Simulation summary

Q: What does r2SCAN meta-GGA give for Sn-119 Moessbauer spectrometry of Mg2SnZr [P4/mmm]?
A: The isomer shift against CaSnO3 or SnO2 (Sn) is 1.69 mm/s, the quadrupole splitting (Sn) is -1.20 mm/s, the field gradient Vzz (Sn) is 14.5 ×10²¹ V/m² and the field gradient's asymmetry (Sn) is 0.01.

Task: estimate the r2SCAN meta-GGA result for Sn-119 Moessbauer spectrometry of CHf4NSn2 [P-3m1].
Answer: isomer shift against CaSnO3 or SnO2 (Sn) 1.96 mm/s, quadrupole splitting (Sn) 2.10 mm/s, field gradient Vzz (Sn) -25.3 ×10²¹ V/m² and field gradient's asymmetry (Sn) 0.00

Task: estimate the r2SCAN meta-GGA result for Sn-119 Moessbauer spectrometry of L21 HfRu2Sn.
Answer: isomer shift against CaSnO3 or SnO2 (Sn) 1.21 mm/s and quadrupole splitting (Sn) 0.00 mm/s

Task: estimate the r²SCAN+rVV10 result for Sn-119 Moessbauer spectrometry of GeRb4SnTe6 [P1].
Answer: isomer shift against CaSnO3 or SnO2 (Sn) 1.75 mm/s, quadrupole splitting (Sn) -0.97 mm/s, field gradient Vzz (Sn) 10.4 ×10²¹ V/m² and field gradient's asymmetry (Sn) 0.92

Task: estimate the r2SCAN meta-GGA result for Sn-119 Moessbauer spectrometry of NiSnSr [P4/nmm].
Answer: isomer shift against CaSnO3 or SnO2 (Sn) 1.77 mm/s, quadrupole splitting (Sn) -0.25 mm/s, field gradient Vzz (Sn) 3.04 ×10²¹ V/m² and field gradient's asymmetry (Sn) 0.00

Task: estimate the r2SCAN meta-GGA result for Sn-119 Moessbauer spectrometry of BiC2SnZr4 [P-6m2].
Answer: isomer shift against CaSnO3 or SnO2 (Sn) 2.09 mm/s, quadrupole splitting (Sn) 2.58 mm/s, field gradient Vzz (Sn) -31.2 ×10²¹ V/m² and field gradient's asymmetry (Sn) 0.00

Task: estimate the r2SCAN meta-GGA result for Sn-119 Moessbauer spectrometry of IrRhSnZr [F-43m].
Answer: isomer shift against CaSnO3 or SnO2 (Sn) 1.24 mm/s, quadrupole splitting (Sn) -0.02 mm/s, field gradient Vzz (Sn) 0.198 ×10²¹ V/m² and field gradient's asymmetry (Sn) 0.00

Task: estimate the r2SCAN meta-GGA result for the 119Sn Mössbauer spectrum of CuSnAs2 [Pmn21].
Answer: isomer shift against CaSnO3 or SnO2 (Sn) 2.06 mm/s, quadrupole splitting (Sn) 0.65 mm/s, field gradient Vzz (Sn) -7.73 ×10²¹ V/m² and field gradient's asymmetry (Sn) 0.26

Q: What does r2SCAN meta-GGA give for the 119Sn Mössbauer spectrum of Rb2Al2SnSi [P4mm]?
A: The isomer shift against CaSnO3 or SnO2 (Sn) is 2.04 mm/s, the quadrupole splitting (Sn) is 0.38 mm/s, the field gradient Vzz (Sn) is -4.59 ×10²¹ V/m² and the field gradient's asymmetry (Sn) is 0.00.

Q: What does r²SCAN+rVV10 give for the 119Sn Mössbauer spectrum of RbAcSn2Cl8 [P-1]?
A: The isomer shift against CaSnO3 or SnO2 (Sn) is 3.69 mm/s, the quadrupole splitting (Sn) is 1.39 mm/s, the field gradient Vzz (Sn) is -16.7 ×10²¹ V/m² and the field gradient's asymmetry (Sn) is 0.02.

Q: What does r2SCAN meta-GGA give for Sn-119 Moessbauer spectrometry of C3SnTi4 [P6_3/mmc]?
A: The isomer shift against CaSnO3 or SnO2 (Sn) is 2.03 mm/s, the quadrupole splitting (Sn) is 2.36 mm/s, the field gradient Vzz (Sn) is -28.5 ×10²¹ V/m² and the field gradient's asymmetry (Sn) is 0.00.

Q: What does r²SCAN+rVV10 give for Sn-119 Moessbauer spectrometry of Cl6RbSnY [P312]?
A: The isomer shift against CaSnO3 or SnO2 (Sn) is 4.38 mm/s, the quadrupole splitting (Sn) is -0.13 mm/s, the field gradient Vzz (Sn) is 1.52 ×10²¹ V/m² and the field gradient's asymmetry (Sn) is 0.00.

Task: estimate the r2SCAN meta-GGA result for Sn-119 Moessbauer spectrometry of NiPdPtSn [P4/nmm].
Answer: isomer shift against CaSnO3 or SnO2 (Sn) 1.32 mm/s, quadrupole splitting (Sn) 0.10 mm/s, field gradient Vzz (Sn) -1.25 ×10²¹ V/m² and field gradient's asymmetry (Sn) 0.00

Task: estimate the r2SCAN meta-GGA result for Sn-119 Moessbauer spectrometry of Ca2Ga4Pd3Sn [P-4m2].
Answer: isomer shift against CaSnO3 or SnO2 (Sn) 1.79 mm/s, quadrupole splitting (Sn) 0.57 mm/s, field gradient Vzz (Sn) -6.84 ×10²¹ V/m² and field gradient's asymmetry (Sn) 0.00

Q: What does r2SCAN meta-GGA give for the 119Sn Mössbauer spectrum of Au5Sn2Ge2 [C2/m]?
A: The isomer shift against CaSnO3 or SnO2 (Sn) is 2.52 mm/s, the quadrupole splitting (Sn) is 0.55 mm/s, the field gradient Vzz (Sn) is -5.88 ×10²¹ V/m² and the field gradient's asymmetry (Sn) is 0.92.

Task: estimate the r2SCAN meta-GGA result for Sn-119 Moessbauer spectrometry of In5Pt3Sn [C2/c].
Answer: isomer shift against CaSnO3 or SnO2 (Sn) 1.76 mm/s, quadrupole splitting (Sn) 0.08 mm/s, field gradient Vzz (Sn) -0.92 ×10²¹ V/m² and field gradient's asymmetry (Sn) 0.26